{"compound": "InPb2I5", "space_group": "Fmmm, orthorhombic", "system": "Zn substitutional on In (Zn_In), 1 in 4", "method": "HSE06 hybrid DFT", "calculated widest gap near the Fermi level [eV]": 1.004, "calculated gap between filled and empty levels [eV]": 1.004, "net spin moment of the cell [μB]": 1, "largest spin moment on one atom [μB]": 0.605}
{"compound": "Sc6As3Sb2Bi", "space_group": "C2/m, monoclinic", "method": "DFT (PBEsol)", "density of states within about 0.4 eV of the Fermi level [states/eV per atom]": 0.250}
{"compound": "Sc3GeN(100) surface", "space_group": "P4/mbm, tetragonal", "system": "6.1 Å film", "method": "PET-MAD-S 1.6 (machine-learned potential)", "surface energy [J/m2]": 1.44}
{"compound": "Pt3GeBi5", "system": "(10-10) thin film, about 11 Å thick (on the ordered crystal's own axes)", "method": "DFT (PBEsol)", "work function [eV]": 4.26}